At the r2SCAN+rVV10 level, a C atom (in C3H7O; bonded to H, O and 2 C) of reacted acetone (turned into C3H7O (with H from the slab, on Si)) on H–Si(100)(2×1) with one Si–H bond per dimer atom (coverage = 0.85/nm2) (remark: other products may be lower) shows a C-H bond distance of 1.10 angstrom, a C-O bond distance of 1.44 angstrom, a shortest C-C bond distance of 1.51 angstrom, a maximum bond distance r_max(C–C) of 1.52 angstrom and a vertical position with respect to the top non-H surface atom prior to adsorption of 2.0 angstrom.
At the RPBE level, a complex of a substitutional C atom and H in an interstitial position in germanium (at the experimental lattice parameters, charge state -1, C_3v symmetry) shows a C–H bond length at the defect (64-site supercell, single k-point) of 1.113 angstrom.
According to r2SCAN+rVV10, a C atom (in CHF3, which has no bond to the surface; bonded to H and 3 F) of reacted CF3 (turned into CHF3 (with H from the slab, with no bond to the surface)) on 1 ML H(fcc)/Ru(0001) (coverage = 0.99/nm2) (remark: other products may be lower) has a C-H bond distance of 1.09 angstrom, a smallest bond length d(C–F) of 1.33 angstrom, a largest bond length d(C–F) of 1.34 angstrom and a vertical position with respect to the top non-H surface atom prior to adsorption of 3.6 angstrom.
At the r2SCAN+rVV10 level, a C atom (bonded to 3 H and Al; C-Al 1.95 Å) of intact adsorbed AlMe3 on bare amorphous InGaZnO4 (coverage 0.86 per nm²) (remark: one small patch, and a learned potential made the glass; at best metastable, as a reacted form is lower) shows a C-H bond distance of 1.09 angstrom and a vertical position with respect to the top non-H surface atom prior to adsorption of 2.9 angstrom.